Mn6Si3Ge (R3m, rhombohedral) by PBEsol+DMFT -> largest lasting moment of a d shell in the paramagnet 1.877 μB, largest instantaneous moment of a d shell 2.613 μB
Ir2CoNi (I4/mmm, tetragonal) by PBEsol+DMFT -> largest lasting moment of a d shell in the paramagnet 0.399 μB, largest instantaneous moment of a d shell 1.528 μB
RhPd4Ni4 (I4/mmm, tetragonal) by PBEsol+DMFT -> largest lasting moment of a d shell in the paramagnet 0.456 μB, largest instantaneous moment of a d shell 1.270 μB, mass enhancement of the quasiparticles 1.986
Nb2C (Pnnm) by PBEsol+DMFT -> largest lasting moment of a d shell in the paramagnet 0.000 μB, largest instantaneous moment of a d shell 1.687 μB, mass enhancement of the quasiparticles 1.077
AuInCr4S8 (F-43m), neutral S vacancy (next to 3 Cr and 1 In), 28-atom cell by PBEsol+DMFT -> largest lasting moment of a d shell in the paramagnet 3.215 μB, largest instantaneous moment of a d shell 3.418 μB
Mn2FeGe, slab model of the (110) surface, thickness of about 8 Å, with substitution of the outermost Mn by V by PBEsol+DMFT -> largest lasting moment of a d shell in the paramagnet 2.567 μB, largest instantaneous moment of a d shell 2.944 μB
Ba2Ni2As2N (P-1, triclinic) by PBEsol+DMFT -> largest lasting moment of a d shell in the paramagnet 0.109 μB, largest instantaneous moment of a d shell 1.084 μB, mass enhancement of the quasiparticles 1.241
TbRh2Ge2 (I4/mmm) by PBEsol+DMFT -> largest lasting moment of a d shell in the paramagnet 0.038 μB, largest instantaneous moment of a d shell 1.194 μB, mass enhancement of the quasiparticles 1.056
LaCoC (P2_1/c, monoclinic), (001) facet, 11.1 Å thick layer by PBEsol+DMFT -> largest lasting moment of a d shell in the paramagnet 0.256 μB, largest instantaneous moment of a d shell 1.460 μB, mass enhancement of the quasiparticles 1.177
Mn7As3P (Amm2, orthorhombic) by PBEsol+DMFT -> largest lasting moment of a d shell in the paramagnet 3.826 μB, largest instantaneous moment of a d shell 3.933 μB
Zr2Ag3 (I4/mmm, tetragonal), vanadium replacing zirconium, 1 out of 10 by PBEsol+DMFT -> largest lasting moment of a d shell in the paramagnet 1.502 μB, largest instantaneous moment of a d shell 2.455 μB
B1 indium mononitride, palladium replacing indium, 6.25% Pd doping by PBEsol+DMFT -> largest lasting moment of a d shell in the paramagnet 0.485 μB, largest instantaneous moment of a d shell 1.083 μB
NbSn (Cmcm, orthorhombic) by PBEsol+DMFT -> largest lasting moment of a d shell in the paramagnet 0.098 μB, largest instantaneous moment of a d shell 1.762 μB, mass enhancement of the quasiparticles 1.113
Fe2PtPdSiGe (P4mm, tetragonal) by PBEsol+DMFT -> largest lasting moment of a d shell in the paramagnet 1.689 μB, largest instantaneous moment of a d shell 2.237 μB, mass enhancement of the quasiparticles 3.906
InGaV2O8 (P2, monoclinic) by PBEsol+DMFT -> largest lasting moment of a d shell in the paramagnet 0.033 μB, largest instantaneous moment of a d shell 1.456 μB
Sc3CoIn2 (P4/mmm, tetragonal), neutral vacant cobalt site, 24 atoms per supercell by PBEsol+DMFT -> largest lasting moment of a d shell in the paramagnet 0.652 μB, largest instantaneous moment of a d shell 1.522 μB